{"compound": "TiB2", "space_group": "P6/mmm, No. 191", "system": "substitutional osmium on the titanium site, chemical-potential range limited by precipitation of the pure elements or by vacancies forming spontaneously, without other compounds as competing phases", "method": "PBEsol on r2SCAN geometries", "remark": "not checked against measurements; may not be converged with the cell's size", "Os impurity formation energy in the Ti-rich limit, referenced to bulk Os [eV]": 4.44, "Os impurity formation energy in the B-rich limit, referenced to bulk Os [eV]": 1.05}
{"compound": "SiH2I2* → SiH2I* + I* on Cl-precovered, Si-terminated CoSi2(111) (9.0 Cl/nm²)", "system": "A = 1.12 nm²", "method": "RPBE//rev-vdW-DF2", "remark": "the surface itself rearranges; may include a further rebuilding of the surface; only an estimate, as no saddle converged; the top lies below the separated reactants or products", "transition-state energy relative to the gas-phase reactant [eV]": 3.00, "TS energy shift, covered minus clean surface, gas-referenced [eV]": 2.20}
{"compound": "amorphous In-Zn oxide (In:Zn = 1:2)", "system": "Zn atom (bonded to 5 O at 1.99 to 2.29 Å), defect-free, quenched sample 6", "method": "r2SCAN with semicore states", "remark": "such values missed their lab check; a learned potential made the glass; the sign means little, as η is near 1", "electric quadrupole interaction constant C_Q(⁶⁷Zn) [MHz]": 12.3}
{"compound": "(11-20) face of 4H-SiC, initially bare, after uptake of 11.2 Cl per square nanometre", "system": "removal of one surface atom as SiCl3(g), cell area 1.07 nm²", "method": "r2SCAN+rVV10", "remark": "not checked against measurements; a rebuilt layer, which a real surface needn't reach; an upper bound", "energy cost of removal at the easiest site found, with any ligands abstracted from the surface [eV]": 2.67}
{"compound": "unpassivated GaP(110) surface", "system": "etch step *GaCl2 + Cl2(g) → *GaCl2-Cl + Cl (on 1 P), where Cl is shared with Ga (Cl2 splitting its Cl-Cl bond; once the site has reacted with 2 Cl2), in-plane cell area of 1.25 nm²", "method": "r2SCAN+rVV10", "remark": "the molecule first splits at other atoms; the saddle covers only a later part of the step; charges from the smooth valence density", "overall Bader (AIM) charge on the atoms of gas-phase origin at the TS geometry [e]": -1.15}
{"compound": "α-cristobalite SiO2(101) surface with 4.9 single silanol groups/nm²", "system": "reaction Si-O-H* + AlMe3 → Si-O-AlMe2* + CH4 (next cycle's ligand exchange; following O-H* + SiCl4 → O-SiCl3* + HCl and then O-SiCl3* + H2O → O-SiCl2(OH)* + HCl and then O-SiCl2(OH)* + H2O → O-SiCl(OH)2* + HCl and then O-SiCl(OH)2* + H2O → O-Si(OH)3* + HCl; the grafted Si is bonded to one O of the surface), simulation cell of area 1.63 nm²", "method": "r2SCAN+rVV10", "remark": "charges from the smooth valence density", "AIM charge of the reacting O atom in the transition structure [e]": -1.55, "AIM charge of the reacting H atom in the transition structure [e]": 0.56, "AIM charge of the reacting Al atom in the transition structure [e]": 2.32, "AIM charge of the reacting C atom in the transition structure [e]": -0.60}
{"compound": "CH3CH2O adsorbed on Rh(111) precovered with 2.5 Me-amd per nm²", "system": "1.57 nm² cell, Me-amd: N,N'-dimethylacetamidinate", "method": "RPBE//rev-vdW-DF2", "remark": "the same calculation in rev-vdW-DF2 missed its lab check on clean surfaces; the clean surface's cell may differ in width", "adsorption energy difference from the bare surface (positive if weaker) [eV]": 0.54}
{"compound": "ordered inverse spinel Zn2SnO4", "space_group": "P4122, No. 91", "system": "substitutional silicon on the tin site", "method": "r2SCAN", "Bader charge of the Si atom in charge state 0 [e]": 3.29}
{"compound": "rutile-phase SnO2(110), clean", "system": "band of the Sn-Cl stretch of Cl bonded to Sn (one mode per cell) at the reacting site after the step MoO2Cl2 → MoO2Cl* + Cl*, simulation cell of 1.3 nm²", "method": "rev-vdW-DF2", "remark": "the product may have lower forms", "average bond length for the stretching mode [Å]": 2.369}
{"compound": "rutile GeO2", "space_group": "P42/mnm", "system": "interstitial H, charge +1", "method": "PBEsol", "nearest-neighbor H–O distance [Å]": 1.02, "radial force constant of the shortest H–O pair [eV/Å²]": 30.8, "distance between H and its 2nd closest neighboring O atom [Å]": 1.87, "k_stretch(H–O) for the 2nd closest O atom to H [eV/Å²]": -2.4, "H–O distance (3rd to 4th nearest O atoms) [Å]": 2.15, "H–O bond-stretching force constant k (3rd–4th closest O atoms) [eV/Å²]": -0.5}
{"compound": "monoclinic HfO2", "space_group": "P21/c", "system": "In on Hf's site next to N on O's site, charge -1, spin 1/2, on the O site with 3 Hf at a mean 2.08 Å, about C1 symmetry, nucleus: N with 2 Hf at 2.10 to 2.16 Å and 1 In at 2.11 Å, part of the defect and with the most spin", "method": "HSE06", "remark": "this charge is never the stable one", "local p-channel spin population (PAW-sphere projection) [electrons]": 0.534}
{"compound": "oxygen interstitial in the subsurface region of Ru(10-11)", "system": "least strongly bound atom of the O adlayer (10.6 nm⁻², 7 per cell), lowest-energy site at a depth of 2.15 to 4.3 Å, other adatoms remaining on the surface", "method": "rev-vdW-DF2", "perpendicular height of oxygen measured from the outermost atoms of the clean surface [Å]": -2.63, "distance between O and the closest Ru atom [Å]": 1.90, "r(O···O) to the closest other O in the layer [Å]": 4.38, "net charge on oxygen (Bader partitioning) [e]": -0.91}
{"compound": "amorphous phase of SrTiO3", "system": "reaction Sr-O + H2 → Sr-H + H-O of one molecule with one Sr-O bond, at one typical 2.36 Å bond of the attacked SrO8 unit, leaving-group O attached to 1 Ti and 3 Sr, its other bonds at 102°, 110° and 118° to this one", "method": "PBE0-D3(BJ) on r2SCAN+rVV10 geometries", "remark": "barely checked against measurements; a learned potential made the glass; other bonds change too; probably about 0.2 eV too low, to judge by coupled cluster on molecules; the search is unsure in glasses with a metal; reducing the cations instead may be far more favourable; the attacked bond doesn't fully break", "saddle-point energy (isolated molecule + pristine glass taken as zero) [eV]": 1.53}
{"compound": "Si(100)(2×1) with two H atoms per dimer (one on each Si)", "system": "etch step (*Si)2(*SiH)SiI + I2(g) → (*Si)(*SiH)SiI2 + *SiI (I2 breaking the Si-Si back bond), in-plane cell area of 1.18 nm²", "method": "r2SCAN+rVV10", "zero-point energy term ΔZPE in the reaction barrier from the adsorbed state [eV]": 0.01, "vibrational zero-point correction to the saddle-point energy relative to the infinitely separated reactants [eV]": 0.00, "ΔZPE for reactant adsorption [eV]": -0.01, "ZPE correction to the reaction energy (separated reactants → product) [eV]": 0.00}
{"compound": "uncovered (0001) surface of the hexagonal phase of La2O3", "system": "ordered monolayer of the carboxylic acid C7H6O2 (R-COOH → RCOO* + H*, R = phenyl, H* on a surface anion), surface density 3.74 molecules per nm², 2 in each cell", "method": "rev-vdW-DF2", "remark": "includes a rearrangement of the surface", "avg. no. of bonds to substrate [per molecule]": 3, "mean molecule–substrate oxygen–lanthanum bond distance [Å]": 2.70}
{"compound": "TiAl3", "space_group": "I4/mmm, No. 139", "system": "helium interstitial, He partial pressure 1 bar, compound phases not considered", "method": "RPBE on rescaled r2SCAN geometries", "remark": "not checked against measurements", "log10 of the equilibrium concentration of dissolved He in atoms per host atom at 100 °C": -54.4, "log10 of the equilibrium concentration of dissolved He in atoms per host atom at 400 °C": -33.1, "log10 of the equilibrium concentration of dissolved He in atoms per host atom at 800 °C": -23.2}
{"compound": "lone Al adatom on free-standing phosphorene-like (puckered) monolayer SnSe", "method": "r2SCAN+rVV10", "remark": "not checked against measurements", "E_form (neutral, fcc Al reference) [eV]": 1.85}
{"compound": "transition state for gas-phase ligand exchange between RuCl2(CO)3 and Al(CH3)3 to give Ru(CH3)Cl(CO)3 and Al(CH3)2Cl", "system": "step 2 of 2 along the singlet reaction coordinate", "method": "ωB97X-V", "unsigned imaginary frequency νi [cm⁻¹]": 59, "net Hirshfeld charge on the first reactant moiety [e]": -0.06}
{"compound": "beta-Ga2O3", "space_group": "C2/m", "system": "Si on Ga's site next to Zn on Ga's site, charge 0, on the Ga site with 4 O at 1.84 to 1.87 Å, atom: Si with 4 O at 1.62 to 1.67 Å, part of the defect", "method": "r2SCAN", "ground-state q_Bader(Si) [e]": 3.20}
{"compound": "amorphous ZrO2 between TiN(001) electrodes with 5.2 more O per nm²", "system": "O atom (bonded to 1 H at 0.98 Å, 1 Ti at 2.18 Å and 2 Zr at 2.32 to 2.50 Å; bonded to the added H; 2.0 Å into the amorphous ZrO2 from the electrode's outer plane) at interstitial H (2.0 Å into the amorphous ZrO2 from the electrode's outer plane) in a stack", "method": "LAK ΔSCF on r2SCAN geometries", "remark": "atoms' shifts narrowly missed their lab check; one small model of the interface", "O 1s BE shift vs. the same atom without the defect [eV]": 2.02}
{"compound": "beryllium-doped silicon (Fd-3m) with a substitutional dopant concentration of 7.7×10²⁰ cm⁻³ (1.56 at.%)", "system": "periodic neutral impurities, r2SCAN lattice of the undoped host, spin-orbit coupling neglected", "method": "TASK on r2SCAN geometries", "remark": "not checked against measurements", "depth of the Fermi level below the VBM (pristine host, same hole density, compensating jellium) [eV]": 0.444}
{"compound": "breaking of the Ge-Si bond in a cluster model of SiGe, GeH2(SiH3)-SiH3, on reaction with HF in the aqueous phase", "system": "no additional explicit H2O molecules, 1 mol/L etchant, direct route without an adduct", "method": "ωB97M-V/SMD//B3LYP-D4", "remark": "this method missed its lab check; the change with temperature is unreliable; ωB97M-V's barriers for Ge and SiGe are far above those from measured etch rates", "Δ‡G at 80 °C (greatest increase from the reactants or any preceding local minimum) [kJ/mol]": 201.3, "per-bond log10 TST rate (rate in s⁻¹) for 1 M etchant at T = 80 °C": -16.9}
{"compound": "amorphous ternary oxide containing indium and zinc in a mole ratio of 5 to 1", "system": "O atom (bonded to 3 In and 1 Zn at 2.02 to 2.29 Å), non-defective cell, melt-quench realization 4", "method": "r2SCAN with semicore states", "remark": "such values missed their lab check; a learned potential made the glass", "NQCC C_Q for ¹⁷O [MHz]": 0.90}
{"compound": "penetration of atomic nitrogen into the silicon-terminated (111) surface of NiSi2", "system": "initial state: most stable surface site, final state: most stable subsurface site down to 2.58 Å, moving atom: the most weakly adsorbed of 3 N per cell (5.9 nm⁻²), others remain adsorbed", "method": "BEEF-vdW on rescaled rev-vdW-DF2 geometries", "remark": "not checked against measurements; the layer reconstructs the surface, and other reconstructions may be lower; a whole plane shifted sideways, so it may depend on the slab's size; the saddle leads to a state with a displaced host atom", "overall ΔE‡ (no ZPE correction) [eV]": 1.35}